| Crystal | Case | Functional | Remark | Mean effective coordination number of Nb | Mean bond length of Nb [Å] | Mean Bader charge of Nb [e] | Mean number of cations bound to N | Mean bond length of N [Å] | Mean Bader charge of N [e] |
|---|---|---|---|---|---|---|---|---|---|
| a free-standing (001) film of 6 cation layers cut from polar orthorhombic (Pca21) HfO2 | polar axis c, 1×2 cell, with 2 × (OH⁻ added on the positive face and H⁺ added on the negative face), doped with 1 Nb for Hf and 1 N for O per 52 Å² cell, dopants in the middle layers | r2SCAN+rVV10 | not checked against measurements | 5.9 | 2.036 | 2.75 | 4 | 2.140 | -1.57 |